GaCuO₂ (C2/m)
functional: HSE06
theoretical band gap: 2.44 eV
lab value: GaCuO2 (phase not stated): optical gap 3.6 eV (direct absorption edge, at F and L points)

Ta3Ru4Cu (Pmmm)
functional: PBEsol
volume: 14.8 Å³ per atom

CV₂ (P-3m1), +1.8% shear deformation between [0001] and [1-100]
functional: MS0
density of states within about 0.2 eV of the Fermi level: 0.413 states/eV per atom
mean Fermi velocity: 2.276 10⁵ m/s
energy relative to the unstrained cell: 1.499 meV/atom
shear stress: 2.294 GPa

InB₂P₂Sb (P3m1)
functional: PBEsol
remark: without LO-TO splitting
highest zone-center phonon: 699 cm⁻¹